Simulation summary

Ta₂MoVC₄ in R3̄m, No. 166 by r2SCAN => DOS near EF (about ±0.2 eV) 0.348 states/eV per atom
WMoCo₆ in P6̄m2, No. 187, +1% biaxial strain in the (0001) plane, other dimensions held by RPBE => DOS near EF (about ±0.2 eV) 0.721 states/eV per atom, spin polarisation in the vicinity of the Fermi level -11.09 %, maximum spin magnetic moment on a single atom 0.331 μ_B
PdNi₃Si₄ in Pm, No. 6, +2.25% biaxial strain in the (100) plane, other dimensions held by vdW-DF => DOS near EF (about ±0.2 eV) 0.313 states/eV per atom
Hf₃ZrN₄ in Cmmm, No. 65, +1.5% biaxial strain in the (001) plane, other dimensions held by PBEsol => DOS near EF (about ±0.2 eV) 0.309 states/eV per atom, E_strain 10.15 meV atom⁻¹, average in-plane stress (tensile positive) 9.376 GPa
HfIr₂NiSi₄ in Pm, No. 6, +1.6% biaxial strain in the (010) plane, other dimensions held by PBEsol => DOS near EF (about ±0.2 eV) 0.523 states/eV per atom
RbI3 in I4/mmm by AM05 (remark: doubtful) => DOS near EF (about ±0.2 eV) 0.737 states/eV per atom
TaS2, sheet, +1.2% biaxial strain in its plane by PBE => DOS near EF (about ±0.2 eV) 0.768 states/eV per atom, E_strain 4.827 meV atom⁻¹, average in-plane stress σ2D (+ tensile, − compressive) 1.883 N/m
Mn2RhGa in P4/mmm by WC => DOS near EF (about ±0.2 eV) 0.727 states/eV per atom, average vF 2.963 10⁵ m/s, spin polarisation in the vicinity of the Fermi level -29.53 %, maximum spin magnetic moment on a single atom 3.258 μ_B